Calculated properties

Q: What does r2SCAN+rVV10 give for the reaction O-H* + RuO4 → O-RuO3(OH)* on methylated amorphous SiO2 (a model of SiOCH), with 2.8 Si-CH3 and 1.4 OH per nm² (1.45 nm² cell) (remark: one patch of a glass that a learned potential made; the slab may have a lower form)?
A: The bond distance of the new H-O bond in the final state is 0.97 Å and the bond distance of the new Ru-O bond in the final state is 2.01 Å.